Formula, Space group, Method, Result
Ag1 Rh2 Sn1, "Fm-3m, No. 225", DFT (r2SCAN), formation enthalpy -0.25 eV per atom
C2H5IN6PbS, P21/c, r2SCAN+rVV10, first-order pressure coefficient of the electronic gap -37.0 meV/GPa; theoretical volumetric deformation potential of the energy gap 0.80 eV; theoretical aV (lowest direct gap) 0.73 eV; bulk modulus of elasticity 21.6 GPa